Simulation summary

HSE06 gives the Mg-Hf pair (Mg$_{\mathrm{Zr}}$–Hf$_{\mathrm{Zr}}$) in monoclinic O$_{2}$Zr in P2$_{1}$/c (charge -1, spin 1/2, about C1 symmetry, nucleus: Hf with 7 O at 2.05 to 2.23 Å, part of the defect, 2.23 Å from the atom with the most spin) (remark: this charge is never the stable one) an integrated spin magnetization in the atom's Voronoi volume of -0.012 electrons, an atomic p spin population ρ$_{p}$ (PAW sphere) of -0.001 electrons and a d contribution to the site's PAW-sphere spin magnetisation of -0.012 electrons.